| Compound | Space group | Functional | Calculated bandgap [eV] |
|---|---|---|---|
| MgB2O4 | P21/c | PBE0 | 7.8 |
| La2CdO4 | C2/m | HSE06 | 3.7 |
| CsAuI2 | I-42m | HSE06 | 3.5 |
| FrRbAl2F8 | P4/mmm | r2SCAN | 6.7 |